First-principles data

Formula, Symmetry, Case, Method, Result
Bi3SbO7, P-1, interstitial Bi, HSE06 hybrid DFT, transition level above valence band (+3/+1) 2.43 eV; transition level below conduction band (+3/+1) 1.10 eV
ordered Ba₀.₂₅Sr₀.₂₅Ca₀.₅Se, P2/m, "(311̄) surface, BaSrCa₂Se₄-terminated, with BaSrCa₂Se₄ beneath, from the bulk band edges", r2SCAN+rVV10, electron affinity 2.5 eV
ScAg₂, I4/mmm, "neutral Ag monovacancy, μ_Ag at the Ag-rich limit", r2SCAN meta-GGA, formation energy 1.4 eV
NiPtO₃, R3̄, "(0001) surface, Ni-terminated, with 3 O beneath", r2SCAN+U, surface energy 0.9 J/m²